Compound & Symmetry & System & Method & Remark & Surface energy σ [J/m2] \\
\hline
Ti-Ru compound Ti$_{3}$Ru$_{2}$ & P4/mmm & (101)-oriented surface, 6.0 Å thick film & DFT-r2SCAN & - & 2.75 \\
Mg-La-Zn compound MgLaZn & P$\bar{6}$2m & (10$\bar{1}$0)-oriented surface, 6.4 Å thick film & DFT-r2SCAN & - & 1.03 \\
(010) InGaBP$_{3}$ surface & Cm & 5.5 Å thick film & r2SCAN+SOC & doubtful: it includes the strain energy of another functional's geometry & 0.82 \\
(010) Cd$_{3}$Se$_{2}$Te surface & Fdd2 & 13.2 Å thick film & DFT-HSE06 & - & 0.26 \\
(010) dibarium silicide surface & Pnma & 10.5 Å thick film & WC & doubtful: it includes the strain energy of another functional's geometry & 0.62 \\
Ca-Mg-Pt-Al compound CaMgPt$_{2}$Al & I$\bar{4}$m2 & (100)-oriented surface, 8.2 Å thick film & r2SCAN+D3(BJ) & doubtful: it includes the strain energy of another functional's geometry & 1.38 \\
rubidium potassium hydride (Rb$_{4}$KH$_{5}$) & R$\bar{3}$m & (11$\bar{2}$0)-oriented surface, 4.1 Å thick film & DFT-r2SCAN & - & 0.25 \\
Pd-Au compound Pd$_{8}$Au$_{3}$ & C2/m & (100)-oriented surface, 8.5 Å thick film & MACE-MPA-0 (machine-learned potential) & - & 1.52 \\
(100) Fr$_{2}$TaOCl$_{5}$ surface & I4mm & 3.5 Å thick film & DFT-PBEsol & - & 0.11 \\
Pd-Cu-Zn compound Pd$_{3}$CuZn & Cmcm & (001)-oriented surface, 4.0 Å thick film & DFT-HSE06 & doubtful: it includes the strain energy of another functional's geometry & 1.45 \\
Pt-Ni compound Pt$_{4}$Ni & I4/m & (110)-oriented surface, 12.9 Å thick film & BEEF-vdW & doubtful: it includes the strain energy of another functional's geometry & 2.01 \\
aluminum tungsten oxide (Al$_{2}$WO$_{6}$) & P$\bar{3}$1m & (11$\bar{2}$0)-oriented surface, 4.8 Å thick film & DFT-r2SCAN & - & 1.37 \\
(100) niobium tetratelluride surface & P4/mcc & 6.5 Å thick film & BEEF-vdW & - & 0.17 \\
geikielite (magnesium titanate) & - & (10$\bar{1}$1)-oriented surface, 12.5 Å thick film & MACE-MPA-0 (machine-learned potential) & - & 1.21 \\
Mg-Ti-Cu-In compound MgTiCuIn & P4mm & (110)-oriented surface, 10.7 Å thick film & PET-OMat-S (machine-learned potential) & - & 1.05 \\
ilmenite-type ZnSnO3 & R-3 & (10-11) surface, 17.5 Å film & DFT-PBEsol & - & 1.72 \\
Ir-Co-Ga compound Ir$_{6}$CoGa$_{5}$ & Immm & (001)-oriented surface, 6.4 Å thick film & DFT-PBEsol & - & 1.61 \\
(010) Rb$_{2}$WF$_{4}$Cl$_{2}$ surface & C2/m & 12.3 Å thick film & DFT-r2SCAN & - & 0.32 \\
Co2AgAl4 & R3m & (11-20) surface, 7.0 Å film & WC & doubtful: it includes the strain energy of another functional's geometry & 1.59 \\
strontium aluminum telluride (SrAl$_{2}$Te$_{4}$) & P4/nbm & (100)-oriented surface, 12.3 Å thick film & DFT-r2SCAN & - & 0.21 \\
(100) Pb$_{3}$Sn$_{2}$SeTe$_{4}$ surface & I4/mmm & 8.9 Å thick film & DFT-PBEsol & - & 0.31 \\
potassium iridium sulfide (KIrS$_{2}$) & P$\bar{3}$m1 & (11$\bar{2}$0)-oriented surface, 3.7 Å thick film & PET-MAD-S 1.6 (machine-learned potential) & - & 0.73 \\
CaLaInGa & F-43m & (110) surface, 5.3 Å film & MACE-MPA-0 (machine-learned potential) & - & 0.61 \\
strontium ruthenium copper oxide (Sr$_{2}$RuCuO$_{6}$) & I4/m & (100)-oriented surface, 7.9 Å thick film & DFT-PBEsol & - & 0.83 \\
Ti-Pt-Zn compound TiPt$_{2}$Zn$_{2}$ & C2/m & (110)-oriented surface, 9.8 Å thick film & DFT-PBEsol & - & 2.19 \\
SrAu2AgZn2 & P-3m1 & (11-20) surface, 4.5 Å film & DFT-r2SCAN & - & 0.87 \\
Y-Pd-Ag compound Y$_{3}$PdAg$_{2}$ & P$\bar{3}$m1 & (11$\bar{2}$0)-oriented surface, 10.0 Å thick film & rMS-RPBEl & doubtful: it includes the strain energy of another functional's geometry & 0.97 \\
sodium copper carbide (NaCuC$_{2}$) & P4/mmm & (110)-oriented surface, 7.9 Å thick film & MACE-MPA-0 (machine-learned potential) & - & 0.38 \\
magnesium lead sulfide (Mg$_{2}$PbS$_{3}$) & P$\bar{3}$m1 & (11$\bar{2}$0)-oriented surface, 3.8 Å thick film & DFT-PBEsol & - & 0.41 \\
V-Mo compound VMo$_{3}$ & Immm & (010)-oriented surface, 10.9 Å thick film & DFT-PBEsol & - & 3.16 \\
titanium indium carbide (Ti$_{4}$In$_{2}$C) & I4$_{1}$/amd & (001)-oriented surface, 12.7 Å thick film & BLYP & doubtful: it includes the strain energy of another functional's geometry & 0.67 \\
Ti-Zn-Ga compound Ti$_{3}$Zn$_{2}$Ga & Cmmm & (100)-oriented surface, 7.9 Å thick film & MACE-MPA-0 (machine-learned potential) & - & 1.62 \\